Computed values

Calculations on chalcopyrite CuGaS2 (space group I-42d) (at 300 K) with r2SCAN yield a 100 × F_cubic/F_harmonic at classical thermal displacements of 21, a 100 × τ_4ph⁻¹/τ_total⁻¹ for heat-carrying modes of 13 and a Wigner coherence term as a percentage of total κL of 2.
With r2SCAN+rVV10, we obtain for monoclinic Cd2Ge2As3P (space group C2) (at 600 K) a 100 × F_cubic/F_harmonic at classical thermal displacements of 26, a 100 × τ_4ph⁻¹/τ_total⁻¹ for heat-carrying modes of 22 and a Wigner coherence term as a percentage of total κL of 3.
Calculations on rhombohedral Ga7Te10 (gallium telluride) (space group R32) (at 600 K) with r2SCAN+rVV10 yield a 100 × F_cubic/F_harmonic at classical thermal displacements of 27, a 100 × τ_4ph⁻¹/τ_total⁻¹ for heat-carrying modes of 23 and a Wigner coherence term as a percentage of total κL of 20.
Calculations on hexagonal Ba3InCl3F6 (space group P63/m) (at 300 K) with r2SCAN yield a 100 × F_cubic/F_harmonic at classical thermal displacements of 22, a 100 × τ_4ph⁻¹/τ_total⁻¹ for heat-carrying modes of 9 and a Wigner coherence term as a percentage of total κL of 19.
With r2SCAN, we obtain for tetragonal PdCrSnO6 (palladium chromium tin oxide) (space group P42nm) (at 300 K) a 100 × F_cubic/F_harmonic at classical thermal displacements of 14, a 100 × τ_4ph⁻¹/τ_total⁻¹ for heat-carrying modes of 3 and a Wigner coherence term as a percentage of total κL of 2.
Calculations on tetragonal PrBi2O4I (space group P4/mmm) (at 300 K) with r2SCAN yield a 100 × F_cubic/F_harmonic at classical thermal displacements of 16, a 100 × τ_4ph⁻¹/τ_total⁻¹ for heat-carrying modes of 17 and a Wigner coherence term as a percentage of total κL of 4.
With r2SCAN, we obtain for cubic intermetallic Co2MnSn (space group Fm-3m) (at 600 K) a 100 × F_cubic/F_harmonic at classical thermal displacements of 22, a 100 × τ_4ph⁻¹/τ_total⁻¹ for heat-carrying modes of 16 and a Wigner coherence term as a percentage of total κL of 3.
Calculations on trigonal Y6MnSn2S14 (yttrium manganese tin sulfide) (space group P3) (at 600 K) with r2SCAN yield a 100 × F_cubic/F_harmonic at classical thermal displacements of 25, a 100 × τ_4ph⁻¹/τ_total⁻¹ for heat-carrying modes of 15 and a Wigner coherence term as a percentage of total κL of 43.
Calculations on rhombohedral ScCrS3 (scandium chromium sulfide) (space group R-3) (at 300 K) with r2SCAN yield a 100 × F_cubic/F_harmonic at classical thermal displacements of 17, a 100 × τ_4ph⁻¹/τ_total⁻¹ for heat-carrying modes of 4 and a Wigner coherence term as a percentage of total κL of 2.
Calculations on triclinic TmWO4Cl (space group P-1) (at 600 K) with r2SCAN yield a 100 × F_cubic/F_harmonic at classical thermal displacements of 20, a 100 × τ_4ph⁻¹/τ_total⁻¹ for heat-carrying modes of 23 and a Wigner coherence term as a percentage of total κL of 27.
With r2SCAN, we obtain for RbH3P2O6 (space group P-1) (at 300 K) a 100 × F_cubic/F_harmonic at classical thermal displacements of 15, a 100 × τ_4ph⁻¹/τ_total⁻¹ for heat-carrying modes of 30 and a Wigner coherence term as a percentage of total κL of 57.
Calculations on orthorhombic ordered Sr0.5Ca1.5Ge (space group Pmc21) (at 600 K) with r2SCAN yield a 100 × F_cubic/F_harmonic at classical thermal displacements of 24, a 100 × τ_4ph⁻¹/τ_total⁻¹ for heat-carrying modes of 18 and a Wigner coherence term as a percentage of total κL of 33.
Calculations on Cd2Sn2SbAs3 (space group C2) (at 300 K) with r2SCAN+rVV10 yield a 100 × F_cubic/F_harmonic at classical thermal displacements of 19, a 100 × τ_4ph⁻¹/τ_total⁻¹ for heat-carrying modes of 19 and a Wigner coherence term as a percentage of total κL of 1.
With r2SCAN+rVV10, we obtain for monoclinic CoV2S6 (cobalt vanadium sulfide) (space group C2/m) (at 600 K) a 100 × F_cubic/F_harmonic at classical thermal displacements of 22, a 100 × τ_4ph⁻¹/τ_total⁻¹ for heat-carrying modes of 8 and a Wigner coherence term as a percentage of total κL of 3.
Calculations on Nb2AlC MAX phase (space group P63/mmc) (at 600 K) with r2SCAN yield a 100 × F_cubic/F_harmonic at classical thermal displacements of 17, a 100 × τ_4ph⁻¹/τ_total⁻¹ for heat-carrying modes of 21 and a Wigner coherence term as a percentage of total κL of 1.
Calculations on MnGe2Te4 (space group R-3m) (at 300 K) with r2SCAN+rVV10 yield a 100 × F_cubic/F_harmonic at classical thermal displacements of 23, a 100 × τ_4ph⁻¹/τ_total⁻¹ for heat-carrying modes of 17 and a Wigner coherence term as a percentage of total κL of 2.
Calculations on A-site-ordered spinel CuInCr4S8 (at 300 K) with r2SCAN yield a 100 × F_cubic/F_harmonic at classical thermal displacements of 17, a 100 × τ_4ph⁻¹/τ_total⁻¹ for heat-carrying modes of 8 and a Wigner coherence term as a percentage of total κL of 2.
With r2SCAN, we obtain for trigonal FePt2O6 (iron platinum oxide) (space group P-31m) (at 600 K) a 100 × F_cubic/F_harmonic at classical thermal displacements of 18, a 100 × τ_4ph⁻¹/τ_total⁻¹ for heat-carrying modes of 14 and a Wigner coherence term as a percentage of total κL of 7.
With r2SCAN, we obtain for inverse spinel NiIn2S4 (space group Imma) (at 600 K) a 100 × F_cubic/F_harmonic at classical thermal displacements of 27, a 100 × τ_4ph⁻¹/τ_total⁻¹ for heat-carrying modes of 12 and a Wigner coherence term as a percentage of total κL of 7.
With r2SCAN, we obtain for monoclinic Mg5ZnO6 (magnesium zinc oxide) (space group C2/m) (at 300 K) a 100 × F_cubic/F_harmonic at classical thermal displacements of 13 and a 100 × τ_4ph⁻¹/τ_total⁻¹ for heat-carrying modes of 7.
With r2SCAN+rVV10, we obtain for rhombohedral Ba3SeF3 (space group R-3) (at 300 K) a 100 × F_cubic/F_harmonic at classical thermal displacements of 24, a 100 × τ_4ph⁻¹/τ_total⁻¹ for heat-carrying modes of 6 and a Wigner coherence term as a percentage of total κL of 7.
Calculations on monoclinic CuPdTeO6 (space group C2/c) (at 300 K) with r2SCAN yield a 100 × F_cubic/F_harmonic at classical thermal displacements of 13, a 100 × τ_4ph⁻¹/τ_total⁻¹ for heat-carrying modes of 12 and a Wigner coherence term as a percentage of total κL of 3.
With r2SCAN, we obtain for orthorhombic PbAl2O4 (lead aluminum oxide) (space group Ama2) (at 600 K) a 100 × F_cubic/F_harmonic at classical thermal displacements of 21, a 100 × τ_4ph⁻¹/τ_total⁻¹ for heat-carrying modes of 29 and a Wigner coherence term as a percentage of total κL of 40.
Calculations on As2Te5 (space group C2/m) (at 600 K) with r2SCAN+rVV10 yield a 100 × F_cubic/F_harmonic at classical thermal displacements of 28, a 100 × τ_4ph⁻¹/τ_total⁻¹ for heat-carrying modes of 20 and a Wigner coherence term as a percentage of total κL of 15.